With r2SCAN-L, we obtain for PbMoO<sub>4</sub> [I4<sub>1</sub>/amd] (on the lattice of BaMoO4) a hole effective mass m<sub>h</sub>* harmonically averaged over directions of 0.940 m0.

Calculations on In<sub>2</sub>GaSe<sub>2</sub>S [P3m1] (at 1.5 GPa) with HLE17 yield a hole effective mass m<sub>h</sub>* harmonically averaged over directions of 0.338 m0.

Calculations on ordered K<sub>0.5</sub>Na<sub>0.5</sub>SrCl<sub>3</sub> [R3] (+2.25% uniaxial strain along [11-20], other dimensions held) with DFT-r2SCAN (remark: doubtful) yield a hole effective mass m<sub>h</sub>* harmonically averaged over directions of 1.731 m0.

Calculations on W<sub>3</sub>Se<sub>3</sub>S<sub>2</sub>Te [Cm] with rev-vdW-DF2 yield a hole effective mass m<sub>h</sub>* harmonically averaged over directions of 0.877 m0 and a median energy of optical transitions of 3.850 eV.

With DFT-r2SCAN, we obtain for ordered Ag<sub>2</sub>CdSn<sub>0.5</sub>Ge<sub>0.5</sub>S<sub>4</sub> [Pm] a hole effective mass m<sub>h</sub>* harmonically averaged over directions of 0.458 m0.

Calculations on Li<sub>2</sub>CaPbCl<sub>6</sub> [R3] (+3% uniaxial strain along [0001]) with DFT-HSE06 (remark: doubtful) yield a hole effective mass m<sub>h</sub>* harmonically averaged over directions of 2.867 m0.

Calculations on LaTlS<sub>2</sub> [R-3m] with mBJ yield a hole effective mass m<sub>h</sub>* harmonically averaged over directions of 0.520 m0.

With r2SCAN+D3(BJ), we obtain for Zn<sub>2</sub>Al<sub>2</sub>S<sub>2</sub>Se<sub>3</sub> [P-3m1] a hole effective mass m<sub>h</sub>* harmonically averaged over directions of 0.534 m0.

Calculations on PbAg2C2O6 [P-3] (on the lattice of CaAg2C2O6) with mBEEF yield a hole effective mass m<sub>h</sub>* harmonically averaged over directions of 3.996 m0.

Calculations on ordered GeSe<sub>0.75</sub>Te<sub>0.25</sub> [Pm] (+1.6% uniaxial strain along [010], other dimensions held) with r2SCAN+rVV10 yield a hole effective mass m<sub>h</sub>* harmonically averaged over directions of 0.404 m0, a strain energy per atom of 1.506 meV atom⁻¹ and a uniaxial stress (+ tensile, − compressive) of 1.316 GPa.

Calculations on Sr2SnO4 [P42/ncm] (+1.2% biaxial strain in the (001) plane) with DFT-PBEsol yield a hole effective mass m<sub>h</sub>* harmonically averaged over directions of 8.872 m0, a strain energy per atom of 2.098 meV atom⁻¹ and a half-trace of the in-plane stress tensor (compression negative) of 2.030 GPa.

With DFT-HSE06, we obtain for BaIn2SnO6 [R-3] (remark: doubtful) a hole effective mass m<sub>h</sub>* harmonically averaged over directions of 2.253 m0.